Simulation summary

When rhombohedral SrPtBr6 (#166) is calculated with rVV10 (remark: doubtful), the electron band mass is 0.22 m_e. When tetragonal CaTiO3 (#140) (under uniaxial strain of -1.5% in the [110] direction) is calculated with HSE06 (remark: doubtful), the electron band mass is 0.79 m_e.